| compound | symmetry | functional | remark | E_mix (ref. GeO2 and GeSe2, both P41212) [meV atom⁻¹] |
|---|---|---|---|---|
| Ge4Se5O3 | P1 | LAK | doubtful: it includes the strain energy of another functional's geometry | 74.46 |